Calculated properties

According to r2SCAN+rVV10, Hf(NEtMe)4 adsorbed on Si0.5Ge0.5(100), with OH on each dimer's Si and H on its Ge, on alternate sides of the row (coverage 0.41 per nm², reacted: HfC12H33N4 (with H from the surface, on O)) (remark: not checked against measurements; one random arrangement of the alloy; other products may be lower) has an E_ads for reactive adsorption from the gas phase (negative if exothermic) of -2.34 eV. At the CCSD(T)//ωB97X-D3(BJ) level, the gas-phase ion-pair formation e⁻ + FeCp2 → FeCp⁺ + Cp⁻ + e⁻ (remark: not checked against measurements; some of this molecule's thresholds have a large triples correction) shows a thermodynamic energy threshold E_thr at 0 K of 9.88 eV. According to GGA-PBEsol, K migration by the interstitial mechanism in zinc-blende InP in F-43m (path: the lowest for long-range travel, charge +1) has an E_m of 1.21 eV. At the detailed balance with unit sticking on optB88-vdW//rev-vdW-DF2 level, Al(MeCp)Cl2 adsorbed on Al-terminated D023-ZrAl3(110) (remark: the same calculation in rev-vdW-DF2 missed its lab check on binding energies) shows a log10 of the desorption rate constant in s⁻¹ at 200 °C of -7.1, a log10 of the desorption rate constant in s⁻¹ at 300 °C of -2.8 and a log10 of the desorption rate constant in s⁻¹ at 400 °C of 0.2.